formula	system	method	remark	result
reaction Ru(acac)2* + H* → Ru(acac)* + Hacac* on Al-terminated RuAl(100)	Hacac: acetylacetone (enol), acac: acetylacetonate	RPBE//rev-vdW-DF2	this method puts whole depositions too far uphill	reaction energy (each species adsorbed separately) 0.25 eV
the third intermediate in the aqueous cleavage of the Si-Ge bond of SiH2F-GeH3 (a cluster model of SiGe) by F⁻	3 further explicit waters, etchant at 1 mol/L, associative path; at this point: with the bond broken and a new group on the center	ωB97M-V/SMD//B3LYP-D4	-	intrinsic atomic orbital charge on the central Si 1.46 e; intrinsic atomic orbital charge on the leaving Ge -0.36 e; Si-O Wiberg bond order (new bond) 0.39
4H-CSi	vacant silicon site, 4H polytype, charge -1, spin 3/2, on the hexagonal site of Si, about C3v symmetry, nucleus: Si with 4 C at 1.83 to 1.91 Å, 1.83 Å from the atom with the most spin, mean of 9 alike	PBEsol on HSE06 geometries	the isotropic part lacks core polarization	isotropic ²⁹Si hyperfine coupling a 6.65 MHz; axial ²⁹Si hyperfine coupling b (A∥ = a + 2b) -0.23 MHz
the gas-phase dissociative electron attachment e⁻ + ZnH(OSiMe3) → Zn(OSiMe3) + H⁻	-	PBE0-D3(BJ)//ωB97X-D3(BJ)	not checked against measurements	thermochemical threshold energy at 0 K 2.77 eV
gaseous Mo(O2CH)2	name: bis(formato)molybdenum	binary-encounter-Bethe (BEB) theory on Hartree-Fock orbitals with an ωB97M-V threshold	not checked against measurements; Hartree-Fock's electronic state may differ from DFT's	electron-impact ionization rate coefficient (Maxwellian electrons, kT = 2 eV) 2.4e-16 m³/s; electron-impact ionization rate coefficient (Maxwellian electrons, kT = 3 eV) 1.9e-15 m³/s; electron-impact ionization rate coefficient (Maxwellian electrons, kT = 5 eV) 1.3e-14 m³/s; electron-impact ionization rate coefficient (Maxwellian electrons, kT = 10 eV) 7.5e-14 m³/s
c-Si	substitutional boron dopant paired with a carbon interstitial, charge 0, C2v symmetry, local vibrational mode: the 2nd highest of 4	RPBE at r²SCAN's lattice	-	harmonic wavenumber (64-site cell, one k-point) 794 cm-1
indium-doped wurtzite AlN (33.3% of cation sites)	stress-free, one quasi-random Al32In16N48 cell	LDA	not checked against measurements	lattice constant a 3.219 Å; lattice constant c 5.196 Å
amorphous InGaZnO4 cooled from the melt at 3 K/ps	Zn atom (bonded to 4 O at 1.94 to 1.99 Å), defect-free, quenched sample 1	LAK on r²SCAN geometries	such values missed their lab check; a learned potential made the glass	quadrupole coupling C_Q of ⁶⁷Zn -20.5 MHz
clean GaAs (111)B substrate with the (2×2) surface structure	reaction AsH3(g) → AsH2* + H* (dissociative adsorption) at two atoms of one trimer (bare As and bare As), 1.66 nm² cell	HSE06-D3(BJ)//r²SCAN+rVV10	not checked against measurements	adsorption energy before reaction (negative if bound) -0.42 eV; reaction energy (from the separated reactants to the product) -0.44 eV
the reaction Ti(cyclo[CCHCHCHCH])Cl3* → TiCl3* + cyclo[CCHCHCHCH]* on Si-terminated TiSi(210) (axes b < c < a)	-	harmonic transition-state theory on rev-vdW-DF2	this method missed its lab check on barriers; a bond is so stretched that an adsorbate may be little more than its pieces	log10 of the forward rate constant in s⁻¹ (200 °C) 10.9; log10 of the forward rate constant in s⁻¹ (300 °C) 11.3; log10 of the forward rate constant in s⁻¹ (400 °C) 11.5
clean cobalt (0001) surface	pentakis(dimethylamido)tantalum adsorbed, 0.84 nm² cell	transition-state theory on rev-vdW-DF2//r²SCAN+rVV10	this method missed its lab check on desorption; crowded by its periodic images	Arrhenius activation energy of molecular desorption (250 °C) 1.16 eV; log10 of the rate constant of molecular desorption in s⁻¹ (150 °C) 4.7; log10 of the rate constant of molecular desorption in s⁻¹ (250 °C) 7.4; log10 of the rate constant of molecular desorption in s⁻¹ (350 °C) 9.2; log10 of the rate constant of molecular desorption in s⁻¹ (450 °C) 10.4
a-In-Zn-O (In:Zn = 1:1) containing an H_i defect	162-atom sample no. 4	HSE06 (relaxed in HSE06) + transition-state theory with r²SCAN prefactors	a learned potential made the glass; the activation energy is too high, to judge by measurements; corrected for the glass's own relaxation	activation energy of the defect's diffusivity (charge +1, 100 to 400 °C) 1.42 eV; log10 of the diffusivity's Arrhenius prefactor in cm²/s (charge +1, 100 to 400 °C) -1.8
α-cristobalite SiO2(101) with 4.9 single silanols per nm²	band of the O-H stretch of OH bonded to Si (one mode per cell) at the reacting site after the step O-H* + Hf(OMe)4 → O-Hf(OMe)3* + MeOH, 1.6 nm² cell	PBEsol	not checked against measurements; the product may have lower forms; rough, from few k-points	infrared intensity (per cell, summed over both in-plane directions) 150 km/mol
gas-phase reaction ZrCp(OtBu)3 → ZrCp(OtBu)2 + OtBu	-	a collision-limit estimate on r²SCAN-D4//PBE0-D3(BJ)	not checked against measurements	log10 of an upper bound on the high-pressure rate constant in s⁻¹ (200 °C) -27.5; log10 of an upper bound on the high-pressure rate constant in s⁻¹ (300 °C) -19.1; log10 of an upper bound on the high-pressure rate constant in s⁻¹ (400 °C) -13.3
a-Ga-Zn-O (Ga:Zn = 5:1) containing an H_i defect	174-atom sample no. 5	HISS + transition-state theory with r²SCAN prefactors	a learned potential made the glass; the activation energy is too high, to judge by measurements	log10 of the defect's diffusivity in cm²/s (charge +1, at 100 °C) -17.3; log10 of the defect's diffusivity in cm²/s (charge +1, at 200 °C) -14.1; log10 of the defect's diffusivity in cm²/s (charge +1, at 300 °C) -12.0; log10 of the defect's diffusivity in cm²/s (charge +1, at 400 °C) -10.5
bond scission of adsorbed SiH3SiH2SiH2 that gives SiH3SiH2* and SiH2* on the Si-terminated (10-12) surface of TaSi2	-	optB88-vdW//rev-vdW-DF2	the same calculation in rev-vdW-DF2 missed its lab check	activation barrier from the adsorbed reactant 0.68 eV
Cl-covered Ge(001)-2×1	neutral P atom on Ge's site, 1.28 nm² cell	r²SCAN+rVV10	this method missed its lab check	segregation energy from the ninth atomic layer to the sixth atomic layer (negative if favourable) -0.04 eV; segregation energy from the ninth atomic layer to the top atomic layer, with that site's Cl gone to the gas as ½ Cl2 (negative if favourable) 0.66 eV
single Cu adatom on 1.5% biaxially tensile-strained Mo(110)	-	RPBE	the same calculation in r2SCAN+rVV10 missed its lab check on metal adatoms	adsorption energy from the free atom (negative if bound) -2.940 eV
t-phase ZrO2 (P42/nmc) with 6.25% Y (cation-site basis) and 1.56% compensating O vacancies (O-site basis)	clamped to the polar phase's (111) plane at +3% biaxial strain, in its own lowest orientation, one quasi-random Zr30Y2O63 cell	r²SCAN+rVV10	the tetragonal cell is distorted, and is tetragonal only on average	density 5.837 g/cm³; effective polar phonon frequency 212 cm-1
the reaction NH2* + O* → NH* + OH* on Si-terminated IrSi(011) (axes b < a < c)	-	harmonic transition-state theory on rev-vdW-DF2	this method missed its lab check on barriers; a lower minimum lies just before the saddle	log10 of the forward rate constant in s⁻¹ (200 °C, per site at unit coverages) 12.2; log10 of the forward rate constant in s⁻¹ (300 °C, per site at unit coverages) 12.1; log10 of the forward rate constant in s⁻¹ (400 °C, per site at unit coverages) 12.1
gas-phase elimination of the PF3⁻ anion from Ni(PF3)3⁻ to leave Ni(PF3)2	-	ωB97M-V//ωB97X-D3(BJ)	not checked against measurements	dissociation energy at 0 K 3.44 eV
hydroxylated monoclinic HfO2(-111), with 2.3 terminal OH and 2.3 bridging OH per nm²	etch step *Hf + *OH + HF(g) + NH3(g) → *Hf-F + H2O(g) + NH3(g) (HF turning OH into H2O, with NH3 as the proton's relay), 1.31 nm² cell	RPBE//r²SCAN+rVV10	not checked against measurements	co-adsorption energy of both molecules before reaction (negative if bound) -1.05 eV; reaction energy (from the separated reactants to the separated products) -0.70 eV; reaction energy (from the separated reactants to the adsorbed products, before desorption) -1.60 eV; desorption energy of both gaseous products 0.89 eV
gas-phase dissociative electron attachment e⁻ + ZrCpCl → ZrCp⁻ + Cl	-	ωB97M-V//ωB97X-D3(BJ)	not checked against measurements; spin-contaminated	thermochemical threshold energy at 0 K 4.99 eV
AlMe3 adsorbed on Ge(100)-(2×1), with one SH and one H on each dimer, and every SH on the same side of the row	coverage 0.78 per nm², reacted: split into AlC2H7S (with SH from the surface, unbound) and CH3 (on Ge), 1 Al-C bond opened	r²SCAN+rVV10	not checked against measurements; counts from the monomer, though the vapour can be largely dimers; other products may be lower	reactive adsorption energy from the gas (negative if exothermic) -0.97 eV
In-Zn-O in the amorphous phase (In:Zn at. ratio 1:3)	O atom (neighbours Zn at 2.02 Å (which has 4 O), Zn at 2.04 Å (4 O), Zn at 2.05 Å (4 O), In at 2.20 Å (5 O); 2.07 Å from the defect) at an O vacancy (charge +2; the missing O was bonded to 1 In and 3 Zn; nearest metals Zn at 1.9 Å, In at 2.6 Å, Zn at 2.7 Å, Zn at 2.7 Å and Zn at 3.1 Å)	LAK on r²SCAN geometries	such values missed their lab check; a learned potential made the glass	quadrupole coupling C_Q of ¹⁷O -2.90 MHz; field-gradient asymmetry η 0.41
wet-etch step in which aqueous HF2⁻ breaks the Mo-O bond of the MoO3 cluster model MoO2(OH)-OMoO2OH	3 further explicit waters, etchant at 1 mol/L, a path on which the metal first binds the new group	LC-ωPBE-D3(BJ)/SMD//B3LYP-D4	this method missed its lab check; includes the metal's uptake of water; the metal may hold too few waters; forms with a further bridge, which can be much lower, were left out	Gibbs energy of the reactant complex relative to the separated reactants (25 °C) -7.4 kJ/mol; Gibbs energy of the first transition state relative to the separated reactants (Mo-F forms and H transfer, 25 °C) 7.9 kJ/mol; Gibbs energy of the first intermediate relative to the separated reactants (with the bond whole and a new group other than water on the metal, 25 °C) -20.6 kJ/mol; Gibbs energy of the second transition state relative to the separated reactants (Mo-F forms and H transfer, 25 °C) -10.9 kJ/mol; Gibbs energy of the second intermediate relative to the separated reactants (with the bond whole and a new group other than water on the metal, 25 °C) -37.4 kJ/mol; Gibbs energy of the product complex relative to the separated reactants (25 °C) -2.1 kJ/mol
Mn impurity at the (10-13) symmetric tilt boundary with [1-210] tilt axis in hexagonal close-packed Ru	one solute atom per 0.67 nm²	r²SCAN	not checked against measurements; the host has moments that may be an artifact	free-surface segregation energy from a substitutional site in bulk Ru (negative if bound) (solute at its most stable site on either fracture surface) -1.01 eV
isolated system of one neutral oxygen atom and one neutral bismuth atom	lowest electronic state found, relative to the separate atoms	scalar-relativistic LDA	not checked against measurements	interaction energy (0.2 Å apart) 10432.7 eV; interaction energy (0.25 Å apart) 6487.3 eV; interaction energy (0.3 Å apart) 4198.8 eV; interaction energy (0.35 Å apart) 2838.3 eV; interaction energy (0.4 Å apart) 1994.8 eV; interaction energy (0.45 Å apart) 1440.9 eV
atomic sulfur incorporated interstitially just below the (111)-oriented Ir surface	1.7 S atoms/nm², most stable site up to 2.15 Å deep	rev-vdW-DF2	metastable, as a structure with a displaced host atom lies lower	vibrational frequency of S in the fixed host (lowest of three modes) 223 cm⁻¹; vibrational frequency of S in the fixed host (middle of three modes) 410 cm⁻¹; vibrational frequency of S in the fixed host (highest of three modes) 471 cm⁻¹
[AsO3(OH)]²⁻ anion in water	tetrahedral, singlet	ωB97M-V/SMD//B3LYP-D4 with no outer waters	-	Wiberg bond order from As to oxo 1.01; Wiberg bond order from As to hydroxide 0.61
dissociation of [Fe(OH)3(H2O)]⁻ into [Fe(OH)4]²⁻ and H⁺ in water	-	LC-ωPBE-D3(BJ)/SMD//B3LYP-D4 with no outer waters and a literature proton hydration energy	the same calculation in ωB97M-V/SMD missed its lab check; the method's mean absolute error on like measurements is 4.1 log units	pKa at 25 °C 18.7
dissociation of TaCl5* into TaCl4* and Cl* on N-terminated ε-TaN(10-11)	-	rev-vdW-DF2	it probably has a faster way to split	Ta-Cl distance in the transition state (breaking bond) 2.54 Å; magnitude of the transition state's imaginary frequency (rigid slab) 17 cm-1; net Bader charge on the adsorbate in the transition state -0.97 e; zero-point correction to the forward barrier 0.00 eV